DFT results

LDA run on CaSiF₆ (No. 225), neutral Ca vacancy defect, calculated in a cell of 32 atoms finished: net magnetic moment of the simulation cell (spin only) = 2 μB, highest spin magnetic moment among all atomic sites = 0.192 μB
r²SCAN run on SrFe2OSe2 (Pmmn), S substituting for Se, 1 in 8 (remark: not the ground state) finished: calculated electronic gap between occupied and empty levels = 0.085 eV
LDA run on Sc5Ge3 (P63/mcm), Na substituting for Ge, 1 in 12 (remark: doubtful: it includes the strain energy of another functional's geometry) finished: substitution energy = 4.49 eV
HSE06 run on Ba₃CaIr₂O₉ (No. 164) finished: density of states within about 0.4 eV of the Fermi energy = 0.134 states/eV per atom, degree of spin polarisation around EF = -99.97 %, highest spin magnetic moment among all atomic sites = 0.990 μB
r²SCAN run on Cu₅In (101̄0) surface (No. 189), 7.9 Å thick layer finished: density of states within about 0.2 eV of the Fermi energy = 0.352 states/eV per atom
HSE06 run on HfSe (No. 109) (remark: doubtful: the k-points may have missed a band edge, or a crossing of bands) finished: calculated largest eigenvalue gap in the neighborhood of the Fermi level = 0.211 eV, calculated electronic gap between occupied and empty levels = 0.211 eV
PBEsol run on Ca₂Pt₇GaSi₃ (No. 119), substitutional Bi impurity at the Si site (5-fold site), 1 in every 6 substituted finished: substitution energy = 2.76 eV
TASK run on SrCaSb (I4/mmm), (100) surface, 9.7 Å film finished: VBM depth below vacuum = 2.19 eV
r²SCAN run on PtN2 (Pa-3), Se substituting for Pt, 1 in 16 finished: unit-cell parameter a = 4.838 Å, mean dopant-site bond length (CN = 6) = 2.164 Å, ΔV_atom/V_atom = 1.084 %
r²SCAN run on Sc₆P₂As₃Sb (No. 2), substitutional Ge impurity at the As site (site 1 of 2), 1 in every 9 substituted finished: unit-cell parameter a = 3.877 Å, cell parameter along the b axis = 7.799 Å, unit-cell parameter c = 8.680 Å, mean dopant-site bond length (CN = 6) = 2.708 Å, ΔV_atom/V_atom = 0.129 %
r²SCAN run on Sc₄Ge₃ (No. 220), substitutional Si impurity at the Ge site, 1 in every 12 substituted (remark: doubtful: the average over energy may be far from the value at the Fermi level itself, and can even change the other way) finished: density of states within about 0.4 eV of the Fermi energy = 0.475 states/eV per atom
optB86b-vdW run on YS2 (P21/c), (001) surface, 15.4 Å film finished: CBM depth below vacuum = 4.14 eV
LDA run on MgPbS₂ (No. 166) (remark: doubtful: it includes the strain energy of another functional's geometry) finished: E_form = -1.01 eV per atom
PBEsol run on Au15AgIn4 (P4/mmm), Zn substituting for In (site 2 of 2), 1 in 8 finished: unit-cell parameter a = 4.153 Å, unit-cell parameter c = 20.34 Å, mean dopant-site bond length (CN = 12) = 2.876 Å, ΔV_atom/V_atom = -0.909 %
HISS run on GdPd₂O₄ (No. 88) finished: highest spin magnetic moment among all atomic sites = 6.940 μB
HSE06 run on Sc₂HfSiO₇ (No. 8) finished: E_form = -3.43 eV per atom
r²SCAN run on GaAl₃P₄ (No. 25), -0.75% in-plane biaxial strain, (100)-oriented (pseudocubic {110}) finished: median optical transition energy = 5.159 eV
r2SCAN+D3(BJ) run on wurtzite ZnS, substitutional vanadium impurity at the Zn site, 1 in every 24 substituted finished: net magnetic moment of the simulation cell (spin only) = 3 μB, highest spin magnetic moment among all atomic sites = 2.394 μB
r²SCAN run on In₂Ga₄AlSb₇ (No. 44), neutral Sb-on-In antisite defect, 28-atom supercell, referenced to the pure elements finished: formation energy = 1.76 eV
r²SCAN run on NiCuTe (No. 129) finished: unit-cell parameter a = 4.067 Å, unit-cell parameter c = 5.785 Å, ρ = 8.672 g/cm³, mean nearest-neighbour (NN) spacing = 2.559 Å, shortest interatomic distance d_min = 2.548 Å
GFN1-xTB (tight binding) run on Si₂Ge (No. 96) finished: c44 = 38.19 GPa, isotropic Poisson ratio (VRH) = 0.236, Vickers hardness (empirical model) = 5.819 GPa, polycrystalline longitudinal elastic wave velocity vl = 5.726 km s⁻¹, isotropic aggregate VS = 3.366 km s⁻¹, Debye temperature from elastic constants = 402.9 K
PBEsol run on Mg₃ZnSi₂O₈ (No. 164), substitutional In impurity at the Si site, 1 in every 6 substituted finished: substitution energy = 7.11 eV
HSE06 run on ZrNbO₄ (110) surface (No. 109), 9.6 Å thick layer finished: calculated electronic band gap = 0.71 eV
LDA run on Pt₃TeS₄Se, freestanding sheet finished: calculated largest eigenvalue gap in the neighborhood of the Fermi level = 1.460 eV, calculated electronic gap between occupied and empty levels = 1.460 eV